When the (100) facet of orthorhombic HfCoSi₃ (Cmmm, no. 65) (film thickness 3.8 Å) is calculated with HSE06 hybrid DFT, the theoretical bandgap is 0.00 eV.
We ran DFT (PBEsol) on orthorhombic RuAlGa (Fdd2, no. 43) and found that its E_f is -0.58 eV per atom.
When a Mg dopant on a W site (Mg(W)) in hexagonal WSi₂ (P6₂22, no. 180) (1 of 9 replaced) is calculated with HSE06 hybrid DFT (remark: doubtful: it includes the strain energy of another functional's geometry), the substitutional energy is 2.72 eV.
When the (001) facet of tetragonal Sc₂Ti₂Sn₂N (I4/mmm, no. 139) (film thickness 7.4 Å) is calculated with r2SCAN meta-GGA, the density of states within about 0.2 eV of the Fermi energy is 0.717 states/eV per atom.
We ran DFT (PBEsol) on the (010) facet of orthorhombic NiTi (Pnma, no. 62) (film thickness 4.1 Å) and found that its WF is 4.36 eV.
When the (0001) facet of rhombohedral Sc₄Ir₃ (R-3m, no. 166) (film thickness 21.9 Å) is calculated with r2SCAN meta-GGA, the γ_surf is 1.14 J m⁻².
When monoclinic SrAuSbSe₃ (P2₁/m, no. 11) is calculated with r2SCAN meta-GGA, the lattice parameter a is 8.313 Å, the b is 4.044 Å and the lattice parameter c is 9.892 Å.
We ran HSE06 hybrid DFT on the (010) surface of ZnSnAsSb (Cc) (8.6 Å film) and found that its CBM depth below vacuum is 4.25 eV.